Ag5F4Cl in I4/m
functional: DFT (r2SCAN)
median of the optical transition energies: 6.371 eV

alpha-tellurium dioxide in P41212, biaxially strained by +1% in the (001) plane
functional: HSE06+BSE
median of the optical transition energies: 5.718 eV

cadmium germanium phosphide chalcopyrite, (110)-plane biaxial strain: +2.4%, cell clamped out of plane
functional: HLE17
median of the optical transition energies: 3.925 eV

cesium tin tribromide in P4/mbm, cell parameters taken from CsPbBr3
functional: DFT-PBEsol
median of the optical transition energies: 3.729 eV

CsICl6 in R-3, biaxially strained by -4.5% in the (0001) plane
functional: mBJ
median of the optical transition energies: 5.327 eV

carbon disulphide in Cmce, biaxially strained by -0.8% in the (001) plane
functional: HLE16
median of the optical transition energies: 4.299 eV

MgSnSSe in P63mc, cell parameters taken from CdSnSSe
functional: HSE06+BSE
median of the optical transition energies: 4.173 eV

trigonal selenium in P3121, under +3% shear between [11-20] and [0001]
functional: HSE06+BSE
median of the optical transition energies: 3.666 eV

Sn4SO7 in R3
functional: revTPSS
median of the optical transition energies: 5.679 eV

LaBiIn2O6 in Pmn21, biaxially strained by +1% in the (010) plane
functional: DFT (r2SCAN)
median of the optical transition energies: 7.149 eV

tantala in Pnma
functional: DFT (r2SCAN)
median of the optical transition energies: 7.816 eV

MgCd3SeTe3 in P3m1, -2.4% biaxial strain in the (0001) plane
functional: DFT (r2SCAN)
median of the optical transition energies: 5.045 eV
strain-induced change in total energy: 9.364 meV/atom
mean in-plane stress (negative in compression): -1.818 GPa